Calculated properties

amorphous In-Zn oxide (In:Zn = 1:2), H atom (neighbours Zn at 1.66 Å (which has 4 O), In at 1.84 Å (4 O); nearest O at 2.56 and 2.67 Å) at an O vacancy holding two H (charge 0; as two H on metals; the missing O was bonded to 2 In and 1 Zn; nearest metals Zn at 1.8 Å, In at 1.9 Å, In at 2.4 Å, In at 3.1 Å and Zn at 3.6 Å)
functional: LAK on r2SCAN geometries
remark: such values missed their lab check, which had only other elements; a learned potential made the glass
quadrupolar coupling C_Q(²H): 0.052 MHz
quadrupole asymmetry parameter η: 0.62

amorphous oxide with a metal composition of In:Ga:Zn = 1:2:1, H atom (neighbours Ga at 1.60 Å (which has 3 O); nearest O at 2.73 and 2.82 Å) at an O vacancy holding one H (charge +1; as H on metal; the missing O was bonded to 1 In, 1 Ga and 1 Zn; nearest metals Ga at 1.8 Å, Zn at 2.3 Å, In at 2.6 Å, Ga at 3.2 Å and Zn at 3.3 Å)
functional: HSE06 on r2SCAN geometries
remark: such values missed their lab check, which had only other elements; a learned potential made the glass
quadrupolar coupling C_Q(²H): 0.065 MHz
quadrupole asymmetry parameter η: 0.03